DFT results

At the r²SCAN+rVV10 level, a shorted capacitor of polar (Pca21) Hf0.5Zr0.5O2 (111) between Ru(0001) electrodes (6 cation planes thick, ordered alloy, hcp Ru strained to fit the film, abrupt single-domain model, polarization counted from cubic fluorite, with Ta in place of all the outermost cations and 1/2 O added for each outermost cation at its top interface, polarized away from the top interface) (remark: not checked against measurements) shows a top-interface n-type SBH change from its stoichiometric value of -0.62 eV.
At the LDA on r²SCAN+rVV10 geometries level, a shorted capacitor of polar (Pca21) Hf0.5Zr0.5O2 (001) between Mo(110) electrodes (8 cation planes thick, ordered alloy, bcc Mo strained to fit the film, abrupt single-domain model, polarization counted from cubic fluorite, with 1/2 O removed for each outermost cation at its top interface, polarized away from the top interface) (remark: not checked against measurements) shows a top-interface n-type SBH change from its stoichiometric value of -0.13 eV.
At the r²SCAN+rVV10 level, a shorted capacitor of polar (Pca21) Hf0.5Zr0.5O2 (001) between W(110) electrodes (8 cation planes thick, ordered alloy, bcc W strained to fit the film, abrupt single-domain model, polarization counted from cubic fluorite, with 1/2 F added for each outermost cation at its top interface, polarized toward the top interface) (remark: not checked against measurements) shows a top-interface n-type SBH change from its stoichiometric value of 0.06 eV.
According to PBEsol on r²SCAN+rVV10 geometries, the Pt(001)/P4mm-PbTiO$_{3}$(001)/Pt(001) junction in short circuit (17 cation planes thick, ending in PbO, fcc Pt strained to fit the film, single domain, with Ba in place of all the outermost cations at its top interface, polarized away from the top interface) (remark: not checked against measurements; an interface reacted) has a top-interface n-type SBH change from its stoichiometric value of 0.18 eV.